Simulation summary

Task: estimate the GGA-PBEsol result for Ni₆AgSb in P6̄m2.
Answer: density of states N(E) averaged over approximately E_F ± 0.2 eV 1.351 states/eV per atom, spin polarisation near the Fermi level -29.22 %, G_VRH 61.53 GPa, Young's modulus E in the Hill approximation 166.7 GPa, C11 271.0 GPa and C12 156.4 GPa

Q: What does HSE06+D3(BJ) give for NbW₂S₄Te₂ in Cm (at 4.5 GPa)?
A: The density of states N(E) averaged over approximately E_F ± 0.2 eV is 0.337 states/eV per atom.

Q: What does HSE give for YLuSbTe in C2/m?
A: The heat of formation is -1.4 eV/atom.

Q: What does rMS-RPBEl give for K2NiF4-type Rb₂ZnF₄?
A: The mean atomic volume is 19 Å³ per atom.